Cs₂Ag₂UTe₄ in #12 | r2SCAN+rVV10 | volume per atom: 35.1 Å^3/atom
Gd₅Lu₃O₁₂ in #24 | r2SCAN | electron band mass: 0.57 mₑ
ordered Mg₀.₂₅Zn₀.₇₅S in #6 | r2SCAN | elastic constant C46: 0.0 GPa
Pd₆Zn in #166 | r2SCAN | 4d-projected electron count per Pd site in the occupied bands: 9.4 | Pd 4d-band center vs. EF (occupied states): -2.40 eV | 3d-projected electron count per Zn site in the occupied bands: 10 | Zn 3d-band center vs. EF (occupied states): -6.86 eV
La₂Pd₃AuAl₄ in #115 | r2SCAN | 5d-projected electron count per Au site in the occupied bands: 9.5 | Au 5d-band center vs. EF (occupied states): -5.44 eV | 3p-projected electron count per Al site in the occupied bands: 2.1 | Al 3p-band center vs. EF (occupied states): -2.66 eV
Sr₂SnSe₃F₂ in #62 | r2SCAN + spin-orbit coupling | spin-splitting energy ΔE (VB): 0.00 meV | α (VB spin splitting): 0.00 eV Å | conduction-electron spin splitting: 0.00 meV | linear spin-splitting coefficient of the conduction band: 0.00 eV Å
Ti₄Mo in #87 | r2SCAN | volume per atom: 16.9 Å^3/atom
Na₄MoO₅ in #79 | r2SCAN shifted to the HSE06 gap | real part of the refractive index at 589 nm with the electric field perpendicular to c: 2.01 | RI at 589 nm (along c): 1.81
K₂Pd₂Tl in #166 | r2SCAN+rVV10 | 3p-projected electron count per K site in the occupied bands: 6.0 | K 3p-band center vs. EF (occupied states): -15.56 eV | 4d-projected electron count per Pd site in the occupied bands: 9.4 | Pd 4d-band center vs. EF (occupied states): -2.55 eV | 6s-projected electron count per Tl site in the occupied bands: 1.5 | Tl 6s-band center vs. EF (occupied states): -7.13 eV
KAgYBr5 in C2/c | r2SCAN+rVV10 | average QTAIM charge of K: 0.87 e | average QTAIM charge of Ag: 0.50 e | average QTAIM charge of Y: 2.10 e | average QTAIM charge of Br: -0.69 e
Bi₁₆O₂₅ in #121 | r2SCAN | formation energy: -1.22 eV/atom
Sc₃ZrCo₈ in #160 | r2SCAN | 3d-projected electron count per Sc site in the occupied bands: 2.0 | Sc 3d-band center vs. EF (occupied states): -2.25 eV | 4d-projected electron count per Zr site in the occupied bands: 3.2 | Zr 4d-band center vs. EF (occupied states): -2.59 eV | 3d-projected electron count per Co site in the occupied bands: 7.8 | Co 3d-band center vs. EF (occupied states): -2.43 eV